Computed values

## Hf4GaC2Te (Amm2)
GGA-PBEsol results
computed E_gap: 0.00 eV

## Zr₄GeP₂ (P2₁/m), Zr_Ge (q = 0) defect, 28-atom cell, chemical potentials of the pure elements
r²SCAN results
E_form: 3.70 eV

## Tl₂ReCl₂Br₄(001) surface (C2/m), 17.7 Å thick film
HSE06 results
remark: not the ground state
net magnetic moment μ: 0.33 μB per atom

## Sn2HgSe3 (C2/c), As substituting for Se (4-fold site), 1 in 12
WC results
remark: doubtful: it includes the strain energy of another functional's geometry
ΔE_sub: 0.99 eV

## CaLa₄Te₅ (I4/mmm)
GGA-PBEsol results
density of states within about 0.4 eV of the Fermi energy: 0.597 states/eV per atom

## Ca₂Pd₃Al₄Ge (P4̄m2), Sr_Ca defect, 1 of 8 replaced
r2SCAN+rVV10+SOC results
remark: doubtful: it includes the strain energy of another functional's geometry
ΔE_sub: 0.10 eV

## Nb₂WCN₂ (P6̄m2), S_N defect, 1 of 8 replaced
GGA-PBEsol results
ΔE_sub: 2.00 eV

## CdZn₂Te₃ (C222₁), Hg_Zn defect (site 2 of 2), 1 of 8 replaced
rev-vdW-DF2 results
computed maximum bandgap in the neighbourhood of the Fermi energy: 0.654 eV
computed energy of the lowest unoccupied state relative to the highest occupied state: 0.654 eV

## GaAl₄P₄As(100) surface (Imm2), 5.8 Å thick film
r²SCAN results
specific surface energy: 1.05 J/m2

## Y₃Sc₂InN₆(100) surface (C2/m), 5.0 Å thick film
HSE06 results
computed smallest direct gap: 0.200 eV

## KNa2VO4 (I-42m)
GGA-PBEsol results
C33: 39.51 GPa
C44: 21.50 GPa
ν (Hill average): 0.314
speed of sound (longitudinal, polycrystalline): 4.912 km s⁻¹
isotropic aggregate V_S: 2.560 km s⁻¹
elastic-constant Debye temperature T_D: 346.2 K

## La₄SbP₂Se (P2/m), As_P defect (site 1 of 2), 1 of 8 replaced
r²SCAN results
ΔE_sub: -0.03 eV

## Cs₂PaF₇(001) surface (C2/c), 10.4 Å thick film
GGA-PBEsol results
specific surface energy: 0.15 J/m2

## NaCrSe₂ (P3̄m1), v_Se (q = 0) defect, 36-atom cell, chemical potentials of the pure elements
PET-OMat-S (machine-learned potential) results
E_form: 2.59 eV

## RhPd(112̄0) surface (P3m1), 5.4 Å thick film
optB88-vdW results
work function: 5.20 eV

## Ga₃As₂Sb (P2₁)
GGA-PBEsol results
unit-cell edge length a: 4.094 Å
unit-cell parameter b: 6.759 Å
cell length c: 10.84 Å